Calculated properties

a-Hf2Si2O5N2, based on 5 structures with 110 atoms each / r2SCAN on r2SCAN+rVV10 geometries (remark: a learned potential made the glass) / calculated median gap at Γ with tail states: 3.29 eV